With PET-OMat-S (machine-learned potential), we obtain for hexagonal Ti₆Al₂P (#189) a bulk modulus B of 120 GPa.
With PBEsol, we obtain for cubic TaF₃Cl (#221) a bulk modulus B of 160 GPa.
Calculations on BeCdHgS3 (P3m1) with PBEsol yield a bulk modulus B of 66 GPa.
With PBEsol, we obtain for In2GaAlAs4 (P3m1) a bulk modulus B of 61 GPa.